Calculated properties

| formula | method | remark | thermodynamic threshold energy at 0 K [eV] |
|---|---|---|---|
| dissociative electron attachment to gas-phase SnOBr yielding Br⁻ and SnO | r2SCAN-D4//ωB97X-D3(BJ) | not checked against measurements | -1.73 |